First-principles data

| Crystal | System | Functional | Remark | Result |
|---|---|---|---|---|
| hydrogenated amorphous silicon carbonitride (a-SiCN:H, 39 at.% H, Si36N22C28H54 cell) | one H2O molecule, at one cell's bottleneck, centred 2.03 Å from the nearest atom of the undisturbed glass, closest contact H to H 1.46 Å, at the transition state | r²SCAN+rVV10 | the glass is a bond-switching model; for the intact gas, which may also react with the glass | rigid-host harmonic ω_max of the guest 3800 1/cm; 2nd highest harmonic frequency of the guest (host atoms fixed) 3580 1/cm; 3rd highest harmonic frequency from the guest-only partial Hessian 1600 1/cm; guest harm. vib. freq. (4th highest, glass fixed) 470 1/cm; guest harm. vib. freq. (5th highest, glass fixed) 320 1/cm; guest harm. vib. freq. (6th highest, glass fixed) 240 1/cm |
| amorphous Si4O5N2 | one HF molecule, at one cell's lowest site, centred 2.47 Å from the nearest atom of the undisturbed glass, closest contact H to O 1.61 Å, at rest | r²SCAN+rVV10 | a learned potential made the glass; for the intact gas, which may also react with the glass | rigid-host harmonic ω_max of the guest 3430 1/cm; 2nd highest harmonic frequency of the guest (host atoms fixed) 820 1/cm; 3rd highest harmonic frequency from the guest-only partial Hessian 660 1/cm; guest harm. vib. freq. (4th highest, glass fixed) 240 1/cm; guest harm. vib. freq. (5th highest, glass fixed) 100 1/cm; guest harm. vib. freq. (6th highest, glass fixed) 60 1/cm |
| a-SiC:H with 42 at.% H (modeled as Si40C44H60) | one CO2 molecule, at one cell's lowest site, centred 2.87 Å from the nearest atom of the undisturbed glass, closest contact O to H 2.44 Å, at rest | r²SCAN+rVV10 | the glass is a bond-switching model; for the intact gas, which may also react with the glass | guest harm. vib. freq. (7th highest, glass fixed) 70 1/cm; guest harm. vib. freq. (8th highest, glass fixed) 60 1/cm; guest harm. vib. freq. (9th highest, glass fixed) 40 1/cm |
| densified amorphous SiO2 | one He atom, at one cell's bottleneck, in a ring of 8 Si and 8 O atoms, centred 1.91 Å from the nearest atom of the undisturbed glass, closest contact He to O 2.16 Å, at the transition state | r²SCAN+rVV10 | the glass is a bond-switching model | rigid-host harmonic ω_max of the guest 590 1/cm; 2nd highest harmonic frequency of the guest (host atoms fixed) 300 1/cm |
| amorphous Si40O40N18C10H14 cell representing SiOCN with 11 at.% H | one H2O molecule, at one cell's bottleneck, in a ring of 8 Si, 1 C, 2 N and 5 O atoms, centred 2.09 Å from the nearest atom of the undisturbed glass, closest contact H to O 1.72 Å, at the transition state | r²SCAN+rVV10 | the glass is a bond-switching model; for the intact gas, which may also react with the glass | rigid-host harmonic ω_max of the guest 3760 1/cm; 2nd highest harmonic frequency of the guest (host atoms fixed) 3670 1/cm; 3rd highest harmonic frequency from the guest-only partial Hessian 1610 1/cm; guest harm. vib. freq. (4th highest, glass fixed) 530 1/cm; guest harm. vib. freq. (5th highest, glass fixed) 500 1/cm; guest harm. vib. freq. (6th highest, glass fixed) 380 1/cm |
| non-crystalline TiO2 | one Ar atom, at one cell's bottleneck, in a ring of 5 Ti and 5 O atoms, centred 1.62 Å from the nearest atom of the undisturbed glass, closest contact Ar to O 2.44 Å, at the transition state | r²SCAN+rVV10 | a learned potential made the glass; bonds of the glass change | rigid-host harmonic ω_max of the guest 320 1/cm; 2nd highest harmonic frequency of the guest (host atoms fixed) 240 1/cm |
| porous OSG low-k dielectric (SiCOH) with Si:CH3 = 3:2 (represented by Si27C18O45H54) | one NH3 molecule, at one cell's lowest site, centred 2.77 Å from the nearest atom of the undisturbed glass, closest contact H to O 2.31 Å, at rest | r²SCAN+rVV10 | the glass is a bond-switching model | guest harm. vib. freq. (7th highest, glass fixed) 310 1/cm; guest harm. vib. freq. (8th highest, glass fixed) 250 1/cm; guest harm. vib. freq. (9th highest, glass fixed) 110 1/cm; guest harm. vib. freq. (10th highest, glass fixed) 90 1/cm; guest harm. vib. freq. (11th highest, glass fixed) 70 1/cm |
| organosilica glass (SiCOH) with Si:CH3 = 3:1 (model composition Si30C10O55H30) | one He atom, at one cell's bottleneck, in a ring of 11 Si and 11 O atoms, centred 1.78 Å from the nearest atom of the undisturbed glass, closest contact He to H 2.09 Å, at the transition state | r²SCAN+rVV10 | the glass is a bond-switching model | rigid-host harmonic ω_max of the guest 420 1/cm; 2nd highest harmonic frequency of the guest (host atoms fixed) 170 1/cm |